Calculated properties

formula  case  theory  remark  initial-state In 1s binding-energy shift (relative to its element's mean in the defect-free film) [eV]  initial-state In 1s binding-energy shift (relative to the same atom without the defect) [eV]
amorphous form of InGaZnO4  In atom (bonded to 5 O; 2.99 Å from the defect) at interstitial H (charge +1; as a hydroxyl; nearest metals Ga at 2.3 Å, Zn at 2.6 Å, In at 2.8 Å, In at 2.9 Å and In at 3.0 Å)  r2SCAN  not checked against measurements; a learned potential made the glass; includes a lasting rearrangement of the glass; without the cell's charged background, about 0.2 eV higher per unit of positive charge; with the core hole its sign may differ  0.12  -0.18